Computed values

trigonal Fe2Al2Si (No. 164) by DFT (r2SCAN) -> volume 12.9 Å³/atom